{"formula": "KCu3S2", "sg": "P-3m1, No. 164", "xc": "PET-OMAD-S (machine-learned potential)", "formation energy [eV per atom]": -0.47}
{"formula": "Sc2ZrO", "sg": "P63/mmc", "xc": "HSE06", "lowest zone-center optical phonon frequency (negative if imaginary) [cm-1]": 54.04}
{"formula": "ZrMo5", "sg": "Cmmm, No. 65", "xc": "OFR2", "calculated band gap [eV]": 0.00}
{"formula": "Ta3Nb2W", "sg": "Cmmm, No. 65", "xc": "r²SCAN", "Ta–neighbour distance averaged over the 8 closest atoms [angstrom]": 2.839}
{"formula": "F", "sg": "R-3m, No. 166", "case": "at 4.5 GPa", "xc": "TASK", "calculated minimum direct band gap [eV]": 3.347}
{"formula": "LiH", "sg": "R3m", "case": "-3% biaxial strain in the (0001) plane", "xc": "HSE06", "calculated minimum direct band gap [eV]": 4.279, "strain energy [meV atom⁻¹]": 5.444, "average in-plane stress (tensile positive) [GPa]": -3.833}
{"formula": "MnCuAl2", "sg": "P4/mmm", "xc": "LDA", "lowest zone-center optical phonon frequency (negative if imaginary) [cm-1]": 184.4}
{"formula": "Pb4P2IBr", "sg": "P2/m", "xc": "r²SCAN", "cell volume per atom [Å3/atom]": 30.8}